Calculated properties

Within PBEsol, the (10-10) surface of hexagonal Mg3Y3AuCu2 (space group P-62m) (12.8-Å-thick slab) is found to have a theoretical band gap of 0.00 eV.
Within N12, neutral Al(Ga) in tetragonal Ti2Mn2Rh2GaAl (space group P-4m2) (supercell size: 32 atoms, reference: pure elements) (remark: doubtful: it includes the strain energy of another functional's geometry) is found to have an energy of formation of -0.16 eV.